Task: estimate the PET-MAD-S 1.6 (machine-learned potential) result for CsGaAsH (P3m1).
Answer: maximum zone-centre vibrational frequency of the computational cell 1651 cm-1

Q: What does PET-OMAD-S (machine-learned potential) give for Ag2TeS (Cmc21)?
A: The lowest ω_opt(Γ) (< 0 if imaginary) is 30.84 cm-1.

Q: What does vdW-DF-C09 give for NbRuIrCo (Pmmm)?
A: The density of states N(E) averaged over approximately E_F ± 0.2 eV is 0.856 states/eV per atom and the mean magnitude of the group velocity on the Fermi surface is 4.116 10⁵ m/s.

Task: estimate the rMS-RPBEl result for BaHgS2 (R-3m).
Answer: formation energy from the elements -1.21 eV atom⁻¹

Q: What does LDA (VWN) give for Sc3C2 (R-3m)?
A: The density of states N(E) averaged over approximately E_F ± 0.2 eV is 0.368 states/eV per atom.

Q: What does RS-DDH+SOC give for CaTlO6Br (P312)?
A: The calculated E_g is 3.17 eV.

Q: What does HSE give for BeHgZnS3 (Imm2)?
A: The calculated smallest valence-to-conduction band gap at the same k-point is 2.375 eV.

Task: estimate the GGA-PBEsol result for Ag4Al (Immm) (at p = 15 GPa).
Answer: density of states N(E) averaged over approximately E_F ± 0.2 eV 0.232 states/eV per atom

Task: estimate the SCAN+rVV10 result for SrNbNiAs2 (I-4m2).
Answer: volume 20.4 Å3/atom

Q: What does HSE give for Fe6AlGaSi4 (I4/mmm)?
A: The volume is 10.4 Å3/atom.

Q: What does r²SCAN+SOC give for B2 NiMn (Pm-3m)?
A: The net magnetic moment μ is 2.38 μB/atom.

Q: What does r²SCAN give for Sc6O (P-31m) (at p = 1 GPa) (remark: without LO-TO splitting)?
A: The highest-frequency Γ mode without LO–TO splitting is 368 cm-1.

Task: estimate the LDA result for RuPdP (F-43m).
Answer: density of states N(E) averaged over approximately E_F ± 0.2 eV 0.382 states/eV per atom and mean magnitude of the group velocity on the Fermi surface 7.320 10⁵ m/s

Task: estimate the r²SCAN-L result for BaAgAl2 (R-3m).
Answer: volume 26.9 Å3/atom

Task: estimate the HSE12s result for Co2AlSi2 (P-3m1) (-0.75% biaxial strain parallel to (10-10)).
Answer: calculated E_g 0.00 eV

Q: What does r²SCAN give for 4Hb-tantalum(IV) sulfide (P63/mmc)?
A: The density of states N(E) averaged over approximately E_F ± 0.4 eV is 0.510 states/eV per atom.

Task: estimate the HSE result for Rb5InC2O6F2 (Pm) (remark: doubtful).
Answer: effective mass of electrons 1.10 mₑ

Task: estimate the r²SCAN result for HfSc3Ta4Ga4 (I4mm) (-3% strain applied along the [100] axis) (remark: without LO-TO splitting).
Answer: highest-frequency Γ mode without LO–TO splitting 264 cm-1

Q: What does HSE give for LaLuS2 (R-3m)?
A: The formation energy from the elements is -2.20 eV atom⁻¹.

Task: estimate the HSE result for calcium metaniobate (C2/m).
Answer: lowest ω_opt(Γ) (< 0 if imaginary) 146.6 cm-1

Q: What does HSE give for InTi5 (P-6m2) (at p = 10 GPa)?
A: The lowest ω_opt(Γ) (< 0 if imaginary) is 71.56 cm-1.

Task: estimate the PBEsol+U result for Cd2HgZnTe4 (P3m1) ([0001]–[11-20] shear strain: +2.25%) (remark: doubtful: the gap is so narrow that the bands may be crossed or inverted).
Answer: calculated smallest valence-to-conduction band gap at the same k-point 0.115 eV

Q: What does PET-OMat-S (machine-learned potential) give for AlB5P5As (Pm) (+1% uniaxial strain along [010])?
A: The energy relative to the unstrained structure is 0.854 meV atom⁻¹ and the tension-positive uniaxial stress is 2.069 GPa.

Q: What does HSE give for NaZn2AlTe4 (I-42m)?
A: The lowest ω_opt(Γ) (< 0 if imaginary) is 43.44 cm-1.